DFT results

At the mBEEF level, monoclinic Zn2SiF8 (C2/m, monoclinic) (remark: doubtful: it includes the strain energy of another functional's geometry) shows a formation energy from the elements of -2.8 eV atom⁻¹. According to PBEsol, neutral Hf on the Zr site in hexagonal HfZrAsP (P-6m2, hexagonal) (32-site supercell) has an electronic density of states near the Fermi level (within about 0.4 eV) of 0.267 states/eV per atom. At the mBEEF level, a substitutional Al impurity at the Ge site (site 1 of 3) in monoclinic GeSiCSn (Cm, monoclinic) (1/6 substitution) shows an electronic density of states near the Fermi level (within about 0.4 eV) of 0.130 states/eV per atom. At the MS-PBEl level, rhombohedral KAg3ZrSeS3 (R3m, rhombohedral) shows an effective mass of electrons of 0.32 mₑ. At the r2SCAN level, hexagonal MoNiCu (P-6m2, hexagonal) shows an electronic density of states near the Fermi level (within about 0.2 eV) of 0.391 states/eV per atom and a mean Fermi velocity ⟨v_F⟩ of 4.528 10⁵ m/s. According to PBEsol, the neutral Ca self-interstitial in monoclinic CaIn2SnTe4 (P2/m, monoclinic) (32-site supercell) has an electronic density of states near the Fermi level (within about 0.4 eV) of 0.362 states/eV per atom. According to r2SCAN+rVV10, tetragonal Sr3Co2O4Cl2 (I4/mmm, tetragonal) has an electronic density of states near the Fermi level (within about 0.4 eV) of 0.317 states/eV per atom, a DOS spin polarization near E_F of -68.87 % and a largest local spin magnetic moment μ_spin of 2.235 μB. At the mTASK level, a substitutional Ge impurity at the Sb site in tetragonal Ga2SbS4 (I4/m, tetragonal) (1/4 substitution) (remark: doubtful: the average over energy may be far from the value at the Fermi level itself, and can even change the other way) shows an electronic density of states near the Fermi level (within about 0.4 eV) of 0.288 states/eV per atom. At the HSE06 level, the (100) facet of tetragonal Sn2HgS3 (I4/mmm, tetragonal) (8.1 Å thick film) shows a calculated VBM–CBM gap of 1.9 eV. According to HSE06+D3, monoclinic Te3SeO8 (Pm, monoclinic) (remark: doubtful: the cell and its end members may not have kept one structure) has an energy relative to the composition-weighted average of SeO2 and TeO2 in their Pmc21 forms of 0.692 meV per atom. According to HSE06, Y substituting for Bi (site 2 of 2) in GeBi4Te7 (P-3m1) (1 in 16) (remark: doubtful: it includes the strain energy of another functional's geometry) has a substitution energy E_sub of -3.5 eV. At the PBEsol level, Pt substituting for Mo (site 1 of 2) in α-NiMoO4 (C2/m) (1 in 4) shows a total magnetic moment per cell of 8 μB and a largest local spin magnetic moment μ_spin of 1.500 μB. At the r2SCAN+D3(BJ) level, a sheet of NaOsOCl4 (C2/m) (1 layer) (remark: doubtful) shows an E_vac − E_F of 7.1 eV. According to r2SCAN, a neutral N interstitial in Ta3Ti2VC6 (P-1) (24-atom cell) has an electronic density of states near the Fermi level (within about 0.4 eV) of 0.331 states/eV per atom. According to PET-OMat-S (machine-learned potential), the (110) facet of cubic MgRhSb (F-43m, cubic) (10.9 Å thick film) has a surface energy of 0.9 J m⁻². At the sX-LDA level, a (100)-oriented film of Ba2OHI (ca. 12 Å thick, in the ordered crystal's own setting, outermost Ba sites occupied by Pb) shows a calculated VBM–CBM gap of 2.6 eV. According to HSE12s, orthorhombic MnPt3Cu (Cmcm, orthorhombic) (remark: not the ground state) has an electronic density of states near the Fermi level (within about 0.2 eV) of 0.342 states/eV per atom, a DOS spin polarization near E_F of -18.51 % and a largest local spin magnetic moment μ_spin of 4.460 μB. According to r2SCAN+D3(BJ), ZnBi2F12 (P-1) has a volume per atom of 14 A^3/atom. According to rigid-ion Morse (force field), ilmenite-type ZnTiO3 has a volume per atom of 10 A^3/atom. According to r2SCAN, CdSbAsO5 (P-1) has a directionally averaged hole effective mass (harmonic mean) of 1.537 mₑ and a median optical excitation energy of 7.835 eV. According to PBEsol, orthorhombic La3Al4 (Immm, orthorhombic) has an electronic density of states near the Fermi level (within about 0.4 eV) of 1.074 states/eV per atom, a Voigt–Reuss–Hill shear modulus of 14.60 GPa, a Hill Young's modulus E_H of 39.68 GPa, a largest normal-mode wavenumber at the simulation cell's Brillouin-zone center of 363.5 cm^-1, a ν_H of 0.359 and a longitudinal sound velocity v_l (polycrystalline) of 3.773 km s⁻¹. At the HSE06 level, a substitutional Sn impurity at the Al site (site 1 of 2) in orthorhombic ordered Ga0.25Al0.75P (Pmm2, orthorhombic) (1/12 substitution) shows a calculated max. energy gap near E_F of 2.192 eV and a calculated energy separation between the highest filled and lowest empty states of 0.000 eV. At the r2SCAN level, Te substituting for Se in Pd5HgSe (P4/mmm) (1 in 4) shows a substitution energy E_sub of -0.2 eV. At the HSE06 level, a neutral Ge vacancy in CaAu2GaGe (P4/nmm) (30-atom cell) shows an electronic density of states near the Fermi level (within about 0.4 eV) of 0.358 states/eV per atom.